Calculated properties

TlNiGaF6 (space group No. 149)
functional: HISS
net moment: 0.2 μB per atom

FeCo2Pt5Ni2 (space group P2/m)
functional: DFT-HSE06
net moment: 1.2 μB per atom

Mn2As2O7 (space group C2/m), (110) surface, 5.2 Å film
functional: DFT-r2SCAN
remark: not the ground state
net moment: 0.9 μB per atom

Ru2Co5 (space group No. 166)
functional: AM05
net moment: 1.1 μB per atom

MgMn2F6 (space group No. 148), (0001) facet, t_film = 10.1 Å
functional: DFT-r2SCAN
net moment: 1.1 μB per atom

DyCo2Si2 (space group No. 139)
functional: DFT-PBEsol
net moment: 1.0 μB per atom

Ca2CoWO6 (space group No. 225)
functional: DFT-PBEsol
remark: doubtful: the cell isn't fully relaxed
net moment: 0.1 μB per atom

MnFe2Co3 (space group P4/mmm)
functional: DFT-HSE06
net moment: 2.4 μB per atom

Ca2CoCu2O5 (space group No. 65)
functional: MS-PBEl
net moment: 0.3 μB per atom

CrRh3 (space group No. 139), (100) facet, t_film = 5.6 Å
functional: DFT-PBEsol
net moment: 0.5 μB per atom

HfRhCoGa (space group No. 216)
functional: OFR2
net moment: 0.3 μB per atom

NbV3Se8 (space group No. 44)
functional: HSE06+D3(BJ)
net moment: 0.3 μB per atom

PtNi2Cu3 (space group No. 166), (0001) facet, t_film = 12.5 Å
functional: DFT-PBEsol
net moment: 0.2 μB per atom

ScMnGe (space group No. 129), (001) facet, t_film = 13.4 Å
functional: DFT (LDA)
net moment: 0.7 μB per atom

NiCu (space group No. 62)
functional: DFT-r2SCAN
net moment: 0.3 μB per atom

SrCuCl4 (space group No. 140)
functional: DFT-PBEsol
net moment: 0.2 μB per atom

VIr2 (space group No. 141), (001) facet, t_film = 11.5 Å
functional: v2-sregTM
net moment: 0.1 μB per atom

FePd2Zn (space group No. 123), (110) facet, t_film = 3.9 Å
functional: WC
net moment: 0.8 μB per atom

Fe3CoSn4 (space group Im-3m)
functional: DFT-r2SCAN
remark: not the ground state
net moment: 0.6 μB per atom

Ni3Fe (space group No. 123), (110) facet, t_film = 7.0 Å
functional: BEEF-vdW
net moment: 1.2 μB per atom

HfMoO4 (space group I41/amd), (110) surface, 7.0 Å film
functional: r2SCAN+D3(BJ)-ATM
net moment: 0.3 μB per atom

CrIrAl2 (space group No. 225), (110) facet, t_film = 6.4 Å
functional: DFT-PBEsol
net moment: 0.9 μB per atom

Sc5CoAg4 (space group No. 123), (101) facet, t_film = 9.6 Å
functional: DFT-r2SCAN
net moment: 0.0 μB per atom

Zr3Cr2N5 (space group No. 12), (100) facet, t_film = 4.4 Å
functional: DFT-HSE06
net moment: 0.7 μB per atom